r²SCAN+SOC gives AlGa<sub>4</sub>As<sub>3</sub>Sb<sub>2</sub> (R3m) an enthalpy of formation of -0.36 eV/atom. MS1 predicts that Al<sub>3</sub>RuTa<sub>2</sub> (P6<sub>3</sub>/mmc) (remark: doubtful: it includes the strain energy of another functional's geometry) has an enthalpy of formation of -0.44 eV/atom. HSE06 hybrid DFT gives Nb<sub>2</sub>C (niobium subcarbide) (P-3m1) (remark: doubtful: it includes the strain energy of another functional's geometry) an enthalpy of formation of -0.67 eV/atom. Experiment gives Nb2C (phase not stated) a formation enthalpy of -186.3 kJ/mol (298 K). HSE06 hybrid DFT gives Co<sub>2</sub>RhLa (R-3m) an enthalpy of formation of -0.35 eV/atom. r2SCAN meta-GGA gives Rh<sub>7</sub>W (Fm-3m) an enthalpy of formation of -0.11 eV/atom. DFT (PBEsol) gives AsVO<sub>4</sub> (I4<sub>1</sub>/amd) an enthalpy of formation of -1.73 eV/atom. TM gives SnGaAlMgAs<sub>4</sub> (I-4) an enthalpy of formation of -0.31 eV/atom. MACE-MPA-0 (machine-learned potential) gives Hg<sub>4</sub>Mg<sub>3</sub>S<sub>5</sub>Se<sub>2</sub> (R3m) an enthalpy of formation of -0.65 eV/atom. DFT-LDA predicts that RbGaGeBrCl5 (P1) has an enthalpy of formation of -1.34 eV/atom. WC gives chalcopyrite zinc germanium nitride (remark: doubtful: it includes the strain energy of another functional's geometry) an enthalpy of formation of -0.28 eV/atom. PET-OMAD-S+D3(BJ) (machine-learned potential) gives Al<sub>4</sub>P<sub>3</sub>As (R3m) an enthalpy of formation of -0.47 eV/atom. r²SCAN+D3(BJ)-ATM gives Ir<sub>4</sub>P<sub>4</sub>TeS<sub>3</sub> (R3) an enthalpy of formation of -0.78 eV/atom. r²SCAN+rVV10 gives Ga<sub>7</sub>P<sub>5</sub>As<sub>2</sub> (R3m) (remark: doubtful: it includes the strain energy of another functional's geometry) an enthalpy of formation of -0.48 eV/atom. r²SCAN-L predicts that SnSr<sub>2</sub>BaC (P4/mmm) has an enthalpy of formation of -0.10 eV/atom. r2SCAN meta-GGA predicts that Ti<sub>2</sub>Te (P6<sub>3</sub>/mmc) has an enthalpy of formation of -0.34 eV/atom. HSE06 hybrid DFT predicts that Sr<sub>2</sub>SSe (R3m) (remark: doubtful: it includes the strain energy of another functional's geometry) has an enthalpy of formation of -2.19 eV/atom. PET-OMat-S (machine-learned potential) gives Al<sub>3</sub>NiNb<sub>2</sub> (R-3m) an enthalpy of formation of -0.50 eV/atom. HSE06 hybrid DFT gives SnGe<sub>4</sub>C (I-4m2) (remark: doubtful: it includes the strain energy of another functional's geometry) an enthalpy of formation of 0.55 eV/atom. HSE06 hybrid DFT gives Ag<sub>3</sub>Cu<sub>2</sub>Mg<sub>3</sub> (P-62m) (remark: doubtful: it includes the strain energy of another functional's geometry) an enthalpy of formation of -0.10 eV/atom. RPA@r²SCAN gives Ta2GaSi (R3m) an enthalpy of formation of 0.03 eV/atom. r2SCAN meta-GGA predicts that KScTe<sub>2</sub> (R3m) has an enthalpy of formation of -1.38 eV/atom. r²SCAN+SOC predicts that Ag<sub>3</sub>Fr<sub>2</sub>I<sub>2</sub>Br<sub>3</sub> (C2/m) has an enthalpy of formation of -1.09 eV/atom. DFT-LDA gives InBrI<sub>2</sub> (Cm) an enthalpy of formation of -0.92 eV/atom. r2SCAN meta-GGA gives Zn<sub>5</sub>Ni<sub>4</sub>Cu (P4/mmm) an enthalpy of formation of -0.22 eV/atom.